r2SCAN run on Ba4Ag3Al (space group Pmm2, no. 25) finished: ρλ figure of merit along the worst transport axis = 93.0 ×10⁻¹⁶ Ω m²
r2SCAN run on SrCaGe2N4 (space group I-4) finished: elastic constant C11 = 288 GPa, elastic constant C12 = 75.5 GPa, elastic constant C13 = 90.8 GPa, elastic constant C33 = 119 GPa, elastic constant C44 = 82.0 GPa, elastic constant C66 = 35.9 GPa
r2SCAN+rVV10 run on Ra2OCl2 (space group Ibam, no. 72) finished: nearest-neighbour Ra–O distance = 2.56 Å, nearest-neighbour Ra–Cl distance = 3.28 Å
r2SCAN+rVV10 run on SrCa2ZnN (space group P4/mmm, no. 123) finished: per-atom electron population of the occupied Zn(3d) states = 10, band center ε_3d − E_F of occupied Zn states = -7.13 eV, per-atom electron population of the occupied N(2p) states = 4.9, band center ε_2p − E_F of occupied N states = -1.91 eV
r2SCAN run on VIrAl2 (space group P4/mmm, no. 123) finished: V-site μ_spin magnitude (incl. SOC) = 1.92 μ_B
r2SCAN run on Ba2In6Sn3 (space group P-62m, no. 189) finished: imaginary part of the interband dielectric function at 0.5 eV = 77, imaginary part of the interband dielectric function at 0.75 eV = 57, imaginary part of the interband dielectric function at 1 eV = 43, imaginary part of the interband dielectric function at 1.25 eV = 38, imaginary part of the interband dielectric function at 1.5 eV = 35, imaginary part of the interband dielectric function at 2 eV = 25
r2SCAN run on La3Ni2PdSn3 (space group P-62m) finished: density of states at the Fermi level = 0.30 per eV per atom
r2SCAN+rVV10 run on ordered BBr0.5Cl2.5 (space group Pm, no. 6) finished: electron DOS effective mass = 3.3 m0, effective conduction band density of states (300 K) = 1.5e+20 cm⁻³, energy offset of the second conduction band from the first = 0.19 eV, effective mass (holes) = 3.3 m0, m_dh* = 9.0 m0, N_V (300 K) = 6.7e+20 cm⁻³
r2SCAN run on K4V2O5S2 (space group C2/m, no. 12) finished: ΔH_f = -2.15 eV atom⁻¹
r2SCAN run on Tm4Ir7Ge6 (space group Im-3m, no. 229) (remark: metallic, and in good metals electrons carry most of the heat) finished: carrier thermal conductivity at 300 K according to the Wiedemann–Franz law = 19 W/m·K, Pugh ratio (K/G) = 1.64, longitudinal sound velocity v_L = 4.78 km s⁻¹, transverse speed of sound = 2.77 km s⁻¹, mean acoustic wave velocity = 3.08 km s⁻¹, Debye temperature = 358 K, κ_ph,min = 0.88 W/m·K
r2SCAN+rVV10 shifted to the HSE06 gap run on SiBrCl (space group Cc, no. 9) finished: refractive index along the b axis at 589 nm = 1.84, RI (589 nm, ⊥ bc plane) = 1.92, refractive index for 589 nm light polarised parallel to the c-axis = 2.06
r2SCAN+rVV10 shifted to the HSE06 gap run on Na3Bi2USe6 (space group C2/m, no. 12) finished: theoretical absorption onset relative to the band gap = 0.27 eV, direct-transition absorption onset at α = 10 × 10⁴ cm⁻¹ = 3.59 eV, direct-transition absorption coefficient α(589 nm) = 8.1 per μm, ideal PCE at 0.5 μm absorber thickness (direct transitions only) = 26.6 %
r2SCAN+rVV10 run on Eu2TeI2 (space group R-3m, no. 166) finished: spin splitting between the valence band edges = 2.27 eV, opposite-spin conduction band edge above the CBM = 0.46 eV
r2SCAN run on Mg3Au4 (space group R-3, no. 148) finished: density of states at the Fermi level = 0.27 per eV per atom
r2SCAN+rVV10 run on AuSe6Cl2 (space group P-1, no. 2) finished: electron DOS effective mass = 4.2 m0, effective conduction band density of states (300 K) = 2.1e+20 cm⁻³, separation between the lowest conduction band and the next one of the same spin = 0.72 eV, effective mass (holes) = 3.5 m0, m_dh* = 6.8 m0, N_V (300 K) = 4.5e+20 cm⁻³
r2SCAN run on V2Fe5SiB2 (space group P4/mbm, no. 127) finished: maximum sphere-projected spin moment = 0.25 μ_B